First-principles data

The phosphorus–gallium complex (PSi–GaSi) in alpha-quartz silicon dioxide (charge -1, spin 1/2, about C1 symmetry, nucleus: O with 1 Si at 1.61 Å and 1 P at 1.69 Å, 1.69 Å from the atom with the most spin) was studied in DFT-HSE06 (remark: this charge is never the stable one), where its ¹⁷O Fermi contact term equals -151 MHz, its anisotropic ¹⁷O hyperfine coupling constant b (A∥ = a + 2b) equals -28.0 MHz, its ¹⁷O NQCC equals -6.05 MHz, its quadrupole asymmetry parameter equals 0.48, its atomic spin population (Voronoi partitioning) equals 0.174 electrons and its l = 0 projected spin population in the atom's PAW sphere equals 0.017 electrons. Within PBEsol on HSE06 geometries, nickel replacing hafnium (NiHf) in monoclinic hafnia (P21/c, monoclinic) (charge -2, spin 1, about C1 symmetry, nucleus: O with 3 Hf at 2.10 to 2.19 Å and 1 Ni at 2.20 Å, 2.2 Å from the atom with the most spin) is found to have a ¹⁷O Fermi contact term of -17.5 MHz, an anisotropic ¹⁷O hyperfine coupling constant b (A∥ = a + 2b) of -4.04 MHz, a ¹⁷O NQCC of -1.54 MHz and an atomic spin population (Voronoi partitioning) of 0.045 electrons. An oxygen-site vacancy (VO) in theta-aluminum oxide (charge +1, spin 1/2, on the O site with 3 Al at a mean 1.83 Å, about Cs symmetry, nucleus: O with 3 Al at 1.76 to 1.89 Å, 3.45 Å from the atom with the most spin, mean of 2 alike) was studied in DD-PBE0 on HSE06 geometries (remark: this charge is never the stable one), where its ¹⁷O Fermi contact term equals -10.1 MHz, its anisotropic ¹⁷O hyperfine coupling constant b (A∥ = a + 2b) equals -2.12 MHz, its ¹⁷O NQCC equals 3.49 MHz and its atomic spin population (Voronoi partitioning) equals 0.017 electrons.